DFT results

compound	space group	system	theory	remark	highest zone-center phonon frequency [cm⁻¹]
CdSnPAs	R3m	-	GGA-PBEsol	doubtful: differences from other cells or methods may come from unequal k-meshes, smearings or other settings; without LO-TO splitting	315
ordered Sn2.5Ge0.5C2	Imm2	-	PET-MAD-S 1.6 (machine-learned potential)	without LO-TO splitting	609
CaSnO2 (calcium tin oxide)	P4mm	-	rev-vdW-DF2	without LO-TO splitting	457
PbGe4Se2Te3	Cm	-	PET-MAD-S 1.6 (machine-learned potential)	without LO-TO splitting	193
CsCl-type LaHg	-	-	LDA	without LO-TO splitting	82
intermetallic HfOs	Pm-3m	(111) biaxial strain, ε = -2%	MACE-MPA-0 (machine-learned potential)	without LO-TO splitting	156
Cs2TlFeF6 (cesium thallium iron fluoride)	Fm-3m	-	PET-OMat-S (machine-learned potential)	without LO-TO splitting	478
SnI2	-	sheet	r²SCAN	without LO-TO splitting	147
Pb3HfTi2O9 (lead hafnium titanium oxide)	P4/mmm	-	GGA-PBE	without LO-TO splitting	711
yttrium orthoaluminate	R3	-	SevenNet-l3i5 (machine-learned potential)	without LO-TO splitting	641
ordered MoSSe0.5Te0.5	P3m1	(0001) biaxial strain, ε = +1%	LDA	without LO-TO splitting	432
ordered Sn0.125Si0.875	P-43m	(001) biaxial strain, ε = -1%	GFN1-xTB (tight binding)	without LO-TO splitting	451
InCuGa2O4 (indium copper gallium oxide)	P-6m2	-	GGA-PBEsol	without LO-TO splitting	720
TaMoCo6	P4/mmm	-	EAM (force field)	without LO-TO splitting	290
barium iron niobate	Pmm2	-	PET-OMat-S (machine-learned potential)	without LO-TO splitting	662
CrMoO6 (chromium molybdenum oxide)	P4/mmm	-	MACE-MPA-0 (machine-learned potential)	without LO-TO splitting	712